Computed values

| Formula | Space group | Functional | Volume per atom [Å³/atom] |
|---|---|---|---|
| intermetallic Sc₃IrRhSn | I4/mmm | PET-MAD-S 1.6 (machine-learned potential) | 18.7 |